Computed values

With DFT-r2SCAN, we obtain for a V_Cu[0] center (site 2 of 5) in NiCu15 (P-6m2) (48 atoms per supercell) a mean outward shift of the defect site's first shell of neighbours of -0.026 Å and a largest shift of a host atom of 0.028 Å.

With DFT-r2SCAN, we obtain for Fe substituting for Pt (next to 8 Co and 4 Pt) in Co4Pt5 (I4/mmm) (1 in 15) a density of states within about 0.4 eV of the Fermi level of 0.826 states/eV per atom, a spin polarisation near the Fermi level of -61.62 %, a net spin moment of the cell of 32.04 μB and a largest spin moment on one atom of 3.308 μB.

Calculations on the (100) surface of Hf2CoSn (P21/m) (16.3 Å film) with PBEsol+DMFT yield a largest lasting moment of a d shell in the paramagnet of 0.123 μB, a largest instantaneous moment of a d shell of 1.442 μB and a mass enhancement of the quasiparticles of 1.073.

With DFT (LDA), we obtain for a film, in (110) orientation, of AuAg8 (~12 Å thick ({100} of the parent cubic lattice), outermost Ag replaced by In) a density of states within about 0.2 eV of the Fermi level of 0.367 states/eV per atom.

With DFT-r2SCAN, we obtain for CoNi3Al3 (Imm2) a lattice constant a of 2.687 Å, a lattice constant b of 3.446 Å, a lattice constant c of 18.12 Å, a density of 6.254 g/cm³, a mean distance to the nearest neighbour of 2.441 Å and a shortest distance between two atoms of 2.408 Å.

With BLYP, we obtain for Zr2GaS4 (P2/m) a density of states within about 0.4 eV of the Fermi level of 0.330 states/eV per atom.

With PET-OMat-S (machine-learned potential), we obtain for Au substituting for Pd in Hf4IrPd (P4/mcc) (1 in 4) a substitution energy of 0.38 eV.

With DFT-HSE06, we obtain for a V_Rh[0] center (site 4 of 4) in SrLa3Rh8 (R3m) (36-atom cell, μ_i = μ_i(pure element)) (remark: doubtful: it includes the strain energy of another functional's geometry) a defect formation energy of 2.11 eV.

Calculations on ScIr2NiB (P4/mmm) with MGGAC (remark: doubtful: the average over energy may be far from the value at the Fermi level itself, and can even change the other way) yield a density of states within about 0.4 eV of the Fermi level of 0.272 states/eV per atom.

With PBEsol+DMFT, we obtain for a Cr_Sn center in L12 Pt3Sn (1-in-8 replacement) a largest lasting moment of a d shell in the paramagnet of 4.189 μB and a largest instantaneous moment of a d shell of 4.295 μB.

Calculations on Zn4P2BrCl (I-4) with DFT-PBEsol yield a hole mass (harmonic mean over directions) of 0.745 m_e, a shear modulus (Hill average) of 18.28 GPa, a Young's modulus (Hill average) of 48.77 GPa, a highest zone-centre vibration of the computed cell of 411.4 cm⁻¹, an energy of mixing from Zn2PBr and Zn2PCl in the I-42d structure of 2.815 meV/atom and a Poisson's ratio (Hill average) of 0.334.

With vdW-DF-C09, we obtain for SnPtTa4Te12 (P-1) (remark: doubtful: it includes the strain energy of another functional's geometry) an energy of formation of -0.25 eV/atom.